Simulation summary

Crystal & Space group & Theory & Result \\
\hline
Na2Cu2PoO6 & C2/m & r2SCAN+U & Cu 3d orbital occupancy per atom 9.2; band center ε_3d − E$_{VBM}$ of occupied Cu states -3.21 eV; Po 6p orbital occupancy per atom 1.3; band center ε_6p − E$_{VBM}$ of occupied Po states -4.96 eV; O 2p orbital occupancy per atom 5.1; band center ε_2p − E$_{VBM}$ of occupied O states -2.48 eV \\
ScPtSi & #62 & r2SCAN meta-GGA & real part of the relative permittivity at 633 nm 0.17; imaginary part of the dielectric constant at a wavelength of 633 nm 14 \\
Ni$_{5}$V(PO$_{4}$)$_{6}$ & #146 & r2SCAN+U & maximum integrated spin magnetization within an atomic sphere 1.83 Bohr magnetons \\
La$_{2}$PdPt$_{4}$Zn$_{3}$ & #115 & r2SCAN meta-GGA & mean Bader basin volume V$_{Bader}$ of La 20.8 Å^3; mean Bader basin volume V$_{Bader}$ of Pd 19.2 Å^3; mean Bader basin volume V$_{Bader}$ of Pt 22.9 Å^3; mean Bader basin volume V$_{Bader}$ of Zn 13.1 Å^3 \\